{"compound": "bixbyite indium sesquioxide", "system": "nitrogen at the oxygen position next to gallium at the indium position, charge +3, spin 1, on the In site with 6 O at a mean 2.19 Å, about C1 symmetry, nucleus: Ga with 4 O at 1.89 to 1.97 Å and 1 N at 2.06 Å, part of the defect, 2.06 Å from the atom with the most spin", "method": "r2SCAN on HSE06 geometries", "remark": "the ground state is unsure", "⁶⁹Ga quadrupole coupling constant [MHz]": 48.8, "site spin magnetisation (Voronoi-cell integration) [electrons]": 0.042}
{"compound": "IGZO (InGaZnO₄)", "space_group": "P2/m, #10", "system": "rhodium at the gallium position, Ga and Zn ordered in rows, charge -1, spin 1/2, about Cs symmetry, nucleus: Ga with 5 O at 1.87 to 2.15 Å, 5.51 Å from the atom with the most spin", "method": "DD-PBE0 on HSE06 geometries", "⁶⁹Ga quadrupole coupling constant [MHz]": 7.75, "site spin magnetisation (Voronoi-cell integration) [electrons]": 0.001}
{"compound": "gallium(III) nitride (GaN)", "system": "vacant gallium site next to indium at the gallium position, charge -1, spin 1, about Cs symmetry, nucleus: Ga with 4 N at 1.85 to 1.98 Å, 3.3 Å from the atom with the most spin, mean of 2 alike", "method": "r2SCAN on HSE06 geometries", "⁶⁹Ga quadrupole coupling constant [MHz]": -24.5, "site spin magnetisation (Voronoi-cell integration) [electrons]": -0.001}
{"compound": "monoclinic gallia", "system": "gold at the gallium position, charge -1, spin 1/2, on the Ga site with 6 O at a mean 2.00 Å, about C1 symmetry, nucleus: Ga with 6 O at 1.94 to 2.10 Å, 3.16 Å from the atom with the most spin", "method": "PBEsol on HSE06 geometries", "⁶⁹Ga quadrupole coupling constant [MHz]": 13.4, "site spin magnetisation (Voronoi-cell integration) [electrons]": -0.001}
{"compound": "diamond (carbon)", "system": "gallium substitutional, charge 0, spin 1/2, about C3v symmetry, nucleus: Ga with 4 C at 1.78 to 1.86 Å, part of the defect, 1.86 Å from the atom with the most spin", "method": "PBEsol on HSE06 geometries", "⁶⁹Ga quadrupole coupling constant [MHz]": 71.5, "site spin magnetisation (Voronoi-cell integration) [electrons]": 0.067}
{"compound": "α-quartz SiO2", "space_group": "P3221", "system": "Ga on Si's site next to S on O's site, charge +2, spin 1/2, about C1 symmetry, nucleus: Ga with 4 O at 1.74 to 2.01 Å, part of the defect, 3.6 Å from the atom with the most spin", "method": "HSE", "⁶⁹Ga quadrupole coupling constant [MHz]": 64.5, "EFG asymmetry parameter η": 0.84, "site spin magnetisation (Voronoi-cell integration) [electrons]": 0.000}